Computed values

HSE06 gives interstitial Mg in perovskite KMgF3 (Pm-3m) (remark: further charges may be stable) a transition level above valence band (+2/+1) of 7.34 eV, a transition level below conduction band (+2/+1) of 2.27 eV, a transition level above valence band (+1/0) of 8.36 eV and a transition level below conduction band (+1/0) of 1.24 eV.